| Compound | Symmetry | Functional | Bulk elastic modulus [GPa] |
|---|---|---|---|
| Rb4BeAsP | #1 | PBEsol | 16 |
| Ni3Al3Si | #166 | PET-OMat-S (machine-learned potential) | 147 |